Simulation summary

With RPBE//r2SCAN+rVV10, we obtain for the etch step F(g) → F (on the site's own Ge), with none of the surface's bonds parted (the first reaction of F• near the Ge-Ge back bond of (*Ge)2GeF2; once the site has reacted with 1 F2) on Ge(111) terminated with one F per outermost Ge atom (1.25 nm² cell) (remark: not checked against measurements; an adsorbed atom starts beneath the surface; its electronic state is in doubt) a reaction energy with the separated reactants as the zero of energy of -2.82 eV.
Calculations on H2O* + I* -> HI* + OH* on Co/Si-terminated CoSi2 (110) with r2SCAN+rVV10//rev-vdW-DF2 (remark: not checked against measurements) yield a ΔE of reaction with adsorbates at infinite separation of 0.64 eV.
Calculations on the dissociation of adsorbed NH3 into adsorbed NH2 and H on the Ru(0001) surface precovered with 1.9 MeCp ligands per nm² (1.59 nm² cell) with optB88-vdW//rev-vdW-DF2 (remark: not checked against measurements) yield a ΔE of reaction with adsorbates at infinite separation of -0.31 eV.
With rev-vdW-DF2, we obtain for O2(ads) → 2 O(ads) on Ir(111) with 7.8 preadsorbed Cl atoms per nm² (1.03 nm² cell) (remark: not checked against measurements; the layer rearranges into a higher form than its reference, and a lower one may exist; the search may have missed a lower arrangement of the layer) a ΔE of reaction with adsorbates at infinite separation of -1.24 eV.
With optB88-vdW//rev-vdW-DF2, we obtain for the reaction Al(iPr-amd)I* → AlI* + iPr-amd* on Al/Cu-terminated θ-CuAl2(101) (iPr-amd: N,N'-diisopropylacetamidinate) (remark: this method puts whole depositions too far uphill) a ΔE of reaction with adsorbates at infinite separation of 0.48 eV.
Calculations on SiCl2OH(a) → SiClOH(a) + Cl(a) on the Si-terminated (110) face of Mo5Si3 with RPBE//rev-vdW-DF2 (remark: not checked against measurements) yield a ΔE of reaction with adsorbates at infinite separation of -0.49 eV.
Calculations on the reaction Hf-O + H2 → Hf-H + H-O of one molecule with one Hf-O bond in amorphous HfAl2O5 network (at one 2.11 Å bond picked as typical, with the attacked Hf bonded to 8 O, and the leaving O to 2 Al and 1 Hf at angles of 106° and 113° to the bond) with rev-vdW-DF2 on r2SCAN+rVV10 geometries (remark: the same calculation in r2SCAN+rVV10 missed its lab check on reaction energies; a learned potential made the glass; other bonds change too; the search is unsure in glasses with a metal; the attacked bond doesn't fully break) yield an energy change on reaction, starting from the free gas and the gas-free glass (negative when favoured) of 2.11 eV.
Calculations on the reaction Pt(MeCp)(CH3)3* + O* → Pt(CH3)3* + cyclo[C(CH3)(O)CHCHCHCH]* on Pt(111) with RPBE//rev-vdW-DF2 (remark: this method puts whole depositions too far uphill) yield a ΔE of reaction with adsorbates at infinite separation of -1.69 eV.
With RPBE//rev-vdW-DF2, we obtain for breakdown of Al(CH3)3I already adsorbed on molybdenum (111) into Al(CH3)2I* and CH3* (remark: this method puts whole depositions too far uphill) a ΔE of reaction with adsorbates at infinite separation of -1.48 eV.
With rev-vdW-DF2, we obtain for the surface reaction CH2C(C)O* → CH2CC* + O* over η2-CuAl(001) (Al/Cu termination, b < c < a setting) (remark: not checked against measurements) a ΔE of reaction with adsorbates at infinite separation of -0.05 eV.
Calculations on the etch step (*Si)3SiH + Br(g) → (*Si)3Si• + HBr(g) (Br• taking H) on Si(111), with one H on each top Si atom (1.15 nm² cell) with HSE06-D3(BJ)//r2SCAN+rVV10 (remark: not checked against measurements; the product is barely a minimum; without the halogen atom's spin-orbit coupling) yield a reaction energy from separated reactants to adsorbed products of -0.83 eV.
Calculations on the reaction Ni(CH2CHCH2)(Cp)* → Ni(CH2CHCH2)* + (Cp)* on Al-terminated NiAl(100) with optB88-vdW//rev-vdW-DF2 (remark: this method puts whole depositions too far uphill) yield a ΔE of reaction with adsorbates at infinite separation of -1.22 eV.
Calculations on the reaction SiH3Cl* → SiH2Cl* + H* on Ni/Si-terminated NiSi(111) precovered with 1.9 dmap per nm² (1.54 nm² cell, dmap: 1-dimethylamino-2-propoxide) with r2SCAN+rVV10//rev-vdW-DF2 (remark: not checked against measurements; the layer rearranges into a lower form than its reference; the layer has a lower arrangement that the search missed) yield a ΔE of reaction with adsorbates at infinite separation of -0.92 eV.
Calculations on *N2H4 + *I → *NH2NH + *HI over Mo/N-terminated β-phase Mo2N(001) with rev-vdW-DF2 (remark: not checked against measurements) yield a ΔE of reaction with adsorbates at infinite separation of 1.69 eV.
Calculations on the reaction N-SiH2(NHtBu)* + NH2 → N-SiH(NH2)(NHtBu)* + H (ligand's substitution by a radical; following N-H* + SiH2(NHtBu)2 → N-SiH2(NHtBu)* + tBuNH2; the grafted Si is bonded to one NH of the surface) on β-Si3N4(0001), surface coverage 6.0 NH2 nm⁻² and 6.0 NH nm⁻² (1.50 nm² cell) with HSE06-D3(BJ)//r2SCAN+rVV10 (remark: not checked against measurements) yield an E(separated products) − E(separated reactants) of -0.82 eV.
With optB88-vdW//rev-vdW-DF2, we obtain for SiH2I2* → SiH2I* + I* on CoSi(100) (Co/Si-terminated) with 0.6 nm⁻² of preadsorbed 1,4-diisopropyl-1,4-diazabutadiene (1.56 nm² cell, iPr-dad: 1,4-diisopropyl-1,4-diazabutadiene) (remark: not checked against measurements; an adsorbed state may be short-lived; it may split as it lands) a ΔE of reaction with adsorbates at infinite separation of -0.60 eV.
With RPBE//r2SCAN+rVV10, we obtain for the etch step (*Ge)(*Si)GeCl2 + Cl(g) → (*Ge)GeCl3 + *Si• (Cl• breaking the Ge-Si back bond, from the Ge side; once the site has reacted with 1 Cl2) on Si0.5Ge0.5(100)-(2×1), with one Cl on each dimer atom (at a site where one Ge atom starts bonded to Cl at 2.18, Cl at 2.27, Si at 2.44, Ge at 2.53 Å, 1.22 nm² cell) (remark: not checked against measurements; includes the strain of a crowded layer; one random arrangement of the alloy; the path was followed in a higher electronic state; without the halogen atom's spin-orbit coupling) a reaction energy with the separated reactants as the zero of energy of -1.52 eV.
With rev-vdW-DF2, we obtain for the reaction Al(hfac)(CH3)* → Al(hfac)* + CH3* on Rh(100) (hfac: hexafluoroacetylacetonate) (remark: this method puts whole depositions too far uphill) a ΔE of reaction with adsorbates at infinite separation of 0.47 eV.
Calculations on SiI2CH3* → CH3* + SiI2* on the Si-terminated HfSi(210) surface (b < c < a) with r2SCAN+rVV10//rev-vdW-DF2 (remark: not checked against measurements) yield a ΔE of reaction with adsorbates at infinite separation of 0.71 eV.
Calculations on the etch step *AsH2 + *AsH → *As + AsH3(g) (AsH3 forming from AsH2 and a neighbouring AsH; once the site has reacted with 3 HBr) on uncovered GaAs (110) crystal face (1.35 nm² cell) with RPBE//r2SCAN+rVV10 (remark: not checked against measurements; the initial surface may have a lower form; the product's form varies between like surfaces) yield a rxn energy (to sep. products) of 0.63 eV and an energy change to the adsorbed products prior to desorption of 0.36 eV.
Calculations on the elementary step Ru(CH3CH(CH2)CH3)Cl(CO)3* → RuCl(CO)3* + CH3CH(CH2)CH3* over Al–Ru-terminated RuAl(110) with r2SCAN+rVV10//rev-vdW-DF2 (remark: this method puts whole depositions too far uphill; a ligand is bound by another atom than usual; the slab's lower magnetic state isn't used) yield a ΔE of reaction with adsorbates at infinite separation of -0.48 eV.
Calculations on the reaction Zr(MeCp)* → Zr(cyclo[C(CH3)CHCCHCH])* + H* on Al-terminated D023-ZrAl3(110) with rev-vdW-DF2 (remark: this method puts whole depositions too far uphill) yield a ΔE of reaction with adsorbates at infinite separation of 0.59 eV.
With RPBE//r2SCAN+rVV10, we obtain for the reaction ZrCp(NMe2)3 → Zr(C5H5)(NMe2)2* + NMe2* (dissociative adsorption) on bare siloxane-terminated α-quartz SiO2(0001) (1.44 nm² cell) (remark: not checked against measurements; another bond may react more easily; may be largely strain) an E_rxn of the product vs. separated reactants of 4.24 eV.
With rev-vdW-DF2 on r2SCAN+rVV10 geometries, we obtain for the reaction Si-C + HCl → Si-Cl + H-C of one molecule with one Si-C bond in H-free amorphous silicon oxycarbide with 9 at.% C (Si42C10O64 model) (at one 1.97 Å bond picked for a low transition state, with the attacked Si bonded to 2 O and 2 C, and the leaving C to 4 Si at angles of 84°, 104° and 129° to the bond) (remark: the same calculation in r2SCAN+rVV10 missed its lab check on reaction energies; the glass is a bond-switching model) an energy change on reaction, starting from the free gas and the gas-free glass (negative when favoured) of 0.37 eV.
Calculations on the reaction Al(CH3)3* → Al(CH3)2* + CH3* on Al/Ir-terminated IrAl(110) precovered with 2.9 PF3 per nm² (1.02 nm² cell) with optB88-vdW//rev-vdW-DF2 (remark: this method puts whole depositions too far uphill; a bond is so stretched that an adsorbate may be little more than its pieces; an adsorbed state may be short-lived) yield a ΔE of reaction with adsorbates at infinite separation of -0.56 eV.
With rev-vdW-DF2 on r2SCAN+rVV10 geometries, we obtain for the reaction Si-O + CH3OH → Si-OCH3 + H-O of one molecule with one Si-O bond in OSG (SiCOH) with one methyl group per Si atom (modeled as Si22C22O33H66) (at one 1.64 Å bond picked for a low transition state, with the attacked Si bonded to 3 O and 1 C, and the leaving O to 2 Si at an angle of 127° to the bond) (remark: the same calculation in r2SCAN+rVV10 missed its lab check on reaction energies; the glass is a bond-switching model) an energy change on reaction, starting from the free gas and the gas-free glass (negative when favoured) of -0.21 eV.
Calculations on the reaction Mo((CH3)3CN)2(N(CH3)2)* → Mo((CH3)3CN)2* + N(CH3)2* on Mo/Si-terminated tetragonal MoSi2(110) with rev-vdW-DF2 (remark: this method puts whole depositions too far uphill) yield a ΔE of reaction with adsorbates at infinite separation of -0.13 eV.
With r2SCAN+rVV10, we obtain for the reaction Si-O + HBr → Si-Br + H-O of one molecule with one Si-O bond in amorphous La2Si2O7 (at one 1.66 Å bond picked as typical, with the attacked Si bonded to 4 O, and the leaving O to 2 Si at an angle of 118° to the bond) (remark: this method missed its lab check on reaction energies; a learned potential made the glass; other bonds change too; the search is unsure in glasses with a metal) an energy change on reaction, starting from the free gas and the gas-free glass (negative when favoured) of 0.93 eV.
With r2SCAN+rVV10//rev-vdW-DF2, we obtain for the reaction Si2H6* → SiH3SiH2* + H* on Si-terminated TaSi2(10-12) precovered with 11.8 Si per nm² (1.53 nm² cell) (remark: not checked against measurements) a ΔE of reaction with adsorbates at infinite separation of -1.46 eV.
Calculations on the reaction Na-O + NH3 → Na-NH2 + H-O of one molecule with one Na-O bond in amorphous Na2Si2O5 network (at one 2.2 Å bond picked for a low transition state and for a low product, with the attacked Na bonded to 3 O, and the leaving O to 1 Si and 2 Na at angles of 87° and 145° to the bond) with rev-vdW-DF2 on r2SCAN+rVV10 geometries (remark: the same calculation in r2SCAN+rVV10 missed its lab check on reaction energies; a learned potential made the glass; other bonds change too; the search is unsure in glasses with a metal; includes a lasting rearrangement of the glass) yield an energy change on reaction, starting from the free gas and the gas-free glass (negative when favoured) of 0.46 eV.
With r2SCAN on r2SCAN+rVV10 geometries, we obtain for the reaction Si-H + NH3 → Si-NH2 + H2 of one molecule with one Si-H bond in Si-rich a-SiN:H with 13 at.% H (Si52N56H16 model) (at one 1.48 Å bond picked as typical, with the attacked Si bonded to H at 1.48, N at 1.75, N at 1.76 and Si at 2.25 Å, and the leaving H to 1 Si) (remark: the same calculation in r2SCAN+rVV10 missed its lab check on reaction energies; the glass is a bond-switching model) an overall reaction energy from the separated molecule and glass to the reacted glass and gaseous by-product (negative if exothermic) of -0.07 eV.
With optB88-vdW//rev-vdW-DF2, we obtain for the dissociation step *Hf(NH3)F → *HfF + *NH3 on the (100) facet of HfN terminated by both Hf and N (remark: this method puts whole depositions too far uphill) a ΔE of reaction with adsorbates at infinite separation of 0.07 eV.